First-principles data

When the gas-phase protolysis ScCp3 + N2H4 → Sc(NH2NH)Cp2 + CpH is calculated with ωB97X-D3(BJ), the ΔS_rxn at 298 K and 1 bar is 28.3 J/(mol K) and the reaction zero-point energy change ΔE_ZPE is -6.3 kJ mol⁻¹. When the Ni_Ta defect in tantalum nitride (Ta4N3) [I4/mmm, no. 139] (ordered-vacancy NaCl-type structure, most stable of the symmetry-inequivalent sites) is calculated with r²SCAN (remark: not checked against measurements; the ideal crystal is unstable in this method), the solution energy of Ni relative to bulk Ni and bulk Ta is 1.38 eV. We ran r²SCAN ΔSCF on a metal with a share of the trapped electrons at an O vacancy (charge 0) in amorphous indium zinc oxide with an atomic In:Zn ratio of 1:2 (remark: not checked against measurements; a learned potential made the glass; some sites may ionize in a larger cell; some sites aren't minima in HSE06; some sites include a lasting rearrangement of the glass) and found that its mean shift in Zn 2p core-electron binding energy (ΔCEBE) across the 19 sites whose first coordination shell is 3 O, measured from the Zn average in the defect-free film is 0.07 eV. We ran r²SCAN on Al on Y's site next to Hf on Y's site in cubic Y2O3 [Ia-3] (charge +1, C1 symmetry, local vibrational mode: the highest of 2 found about its light atoms, mainly a stretch of O-Al) (remark: the structure may be metastable in r2SCAN) and found that its normalized kinetic energy distribution (KED) weight in the mode for a neighboring O atom 1.81 Å away from the defect's Al is 0.47, its kinetic energy distribution (KED) fraction for the Al atom in the defect is 0.26, its normalized kinetic energy distribution (KED) weight in the mode for a neighboring O atom 1.82 Å away from the defect's Al is 0.06 and its tilt of the defect Al atom's oscillation direction away from ⟨110⟩ is 4 °. When the reaction Ru(EtCp)2* → Ru(cyclo[C(CHCH3)CHCHCHCH])(EtCp)* + H* on Al-terminated RuAl(100) precovered with 1.9 CH3CH(CH2)CH3 per nm² (slab cell with a surface area of 1.61 nm²) is calculated with harmonic transition-state theory on RPBE//rev-vdW-DF2 (remark: any barrier to entering the layer is left out; may be too fast, as any rise to the separated fragments isn't counted), the common logarithm of the reaction probability per surface collision from the gas phase at 300 °C, layer blocking not included is -20.6. When the Al_Hf–V_O center in m-hafnium oxide (4-fold Hf-coordinated O site, mean distance 2.20 Å, total magnetic moment 1 μB for q = 0 and 0 μB for q = -1, metastable configuration for q = 0) is calculated with DD-r²SCAN, the (0/−) thermodynamic transition level above the valence band edge is 4.67 eV and the (0/−) thermodynamic transition level below the conduction band edge is 1.91 eV. We ran r²SCAN on Be on Zr's site in rock-salt ZrN [Fm-3m] (remark: not checked against measurements) and found that its lowest principal elastic dipole moment (positive sign: defect expands the lattice) is -8.5 eV, its intermediate eigenvalue of the elastic dipole tensor (positive for lattice expansion) is -8.5 eV and its elastic dipole tensor, max. principal value (> 0 for expansion) is -1.9 eV. When gaseous MnCp(CO)(N2) (name: carbonyl(cyclopentadienyl)(dinitrogen)manganese) is calculated with ωB97X-D3(BJ) (remark: a ground state's spin is unsure), the shortest Mn–C bond length (central atom to ligand) is 1.807 Å, the longest center-to-ligand Mn–C distance is 2.198 Å, the Mn(center)–N(ligand) distance is 1.925 Å, the C–Mn–Cp bond angle is 126 °, the θ(C–Mn–N) is 101 ° and the Cp(centroid)–Mn–N angle is 133 °. When an O atom (in C9H17N2O3Zr; bonded to C and O; accepting an H bond from O; one of 2 alike) of the adsorbed product of the step O-Zr(C5H5)(NMe2)2* + O3 → O-Zr(NMe2)2(C5H5O3)* (earlier: ZrCp(NMe2)3 binds at O-H and loses NMe2 as HNMe2) on α-cristobalite SiO2(101) slab with single (Q3) silanols at a coverage of 4.9 nm⁻² (adsorbate coverage of 0.61 per nm²) is calculated with r²SCAN on r²SCAN+rVV10 geometries (remark: the product may have lower forms), the Bader charge on O in the ground state is -0.55 e and the full span of initial-state O 1s XPS shifts within the set of like atoms (highest − lowest) is 0.13 eV. We ran rev-vdW-DF2//r²SCAN+rVV10 on the etch step XeF2(g) → F (on 1 Pt) + XeF (on 1 Pt) (XeF2 breaking its Xe-F bond) on bare Pt(111) (1.07 nm² cell) (remark: not checked against measurements; a structure isn't fully relaxed; its electronic state is in doubt) and found that its forward activation barrier starting from the adsorbed reactant is 0.03 eV, its energy of the TS referenced to the separated reactants is -0.30 eV, its reverse barrier is 0.81 eV and its highest overall barrier between any state and a later state on the energy profile is 0.03 eV. We ran HSE06 ΔSCF on r²SCAN+rVV10 geometries on an N atom (in FN; bonded to F, and to O of the surface) of reacted NF3 (split into FN (on O) and 2 × F (on Zn)) on bare (10-10) facet of hexagonal wurtzite ZnO (adsorbate coverage of 0.75 per nm²) (remark: its lab check passed, but had no case like this; other products may be lower; less sure, as electrons probably drifted into a level that the hole pulls down; functionals disagree widely) and found that its BE(N 1s) relative to E_vac of the surface prior to adsorption (single-line experimental calibration) is 408.99 eV. We ran HISS on the C_Si–Ti_Si center in beta-silicon nitride (net magnetization 0 μB (q = -2), 1 μB (q = -3), metastable geometry for q = -2) (remark: it has rearranged away from the named sites; such values missed their lab check) and found that its emission bandwidth at 0 K for electron capture by a center of charge -2 is 0.60 eV and its 0 K emission peak width (FWHM) for capture of a VBM hole by the -3 charge state is 0.57 eV. We ran DD-PBE0 on HSE06 geometries on the F_O–Ta_Hf center in HZO [Pc, no. 7] (polar orthorhombic phase, Hf and Zr in alternate (001) planes, charge -1, spin 1/2, on the O site with 2 Hf and 2 Zr at a mean 2.19 Å, about C1 symmetry, nucleus: O with 1 Ta at 2.09 Å, 2 Zr at 2.09 to 2.10 Å and 1 Hf at 2.48 Å, 2.09 Å from the atom with the most spin) (remark: this charge is never the stable one) and found that its isotropic part of the ¹⁷O hyperfine tensor is -1.28 MHz, its axial component of the ¹⁷O hyperfine tensor, (A∥ − A_iso)/2 is -5.65 MHz, its nuclear quadrupole coupling constant of ¹⁷O is -1.89 MHz and its Voronoi spin population of the atom is 0.058 electrons. When the gas-phase reaction Rh(Me-amd)(CO)2 + PH3 → RhH(Me-amd)(PH2)(CO)2 (Me-amd: N,N'-dimethylacetamidinate) is calculated with r²SCAN-D4//ωB97X-D3(BJ) (remark: the same calculation in ωB97M-V missed its lab check on activation energies), the Δ‡H at 298 K (singlet PES, referenced to separated reactants) is 47.3 kJ mol⁻¹. We ran r²SCAN+rVV10 on a C atom (in C4H10AlO; bonded to H, O and 2 C) of the adsorbed product of the step O-H* + AlMe2(OiPr) → O-AlMe(OiPr)* + CH4 on La2O3(0001) (hexagonal, hydroxylated, 10.0 OH/nm²) (adsorbate coverage of 0.83 per nm²) (remark: one of several forms of this termination; the surface is metastable, as it has a lower form; the product may have lower forms) and found that its bond length d(C-H) is 1.10 Å, its bond length d(C-O) is 1.43 Å, its bond distance R(C–C) is 1.52 Å and its vertical offset Δz from the highest non-H atom of the pre-adsorption surface is 2.3 Å. We ran r²SCAN on HSE06 geometries on the Ga_In–O_i center in bixbyite indium oxide [Ia-3, no. 206] (charge +1, spin 1/2, on the In site with 6 O at a mean 2.19 Å, about C1 symmetry, nucleus: In with 5 O at 2.07 to 2.20 Å, 2.96 Å from the atom with the most spin) (remark: the isotropic part lacks core polarization) and found that its ¹¹⁵In isotropic hyperfine constant is -14.0 MHz and its anisotropic ¹¹⁵In hyperfine interaction constant b (A∥ = a + 2b) is 2.67 MHz.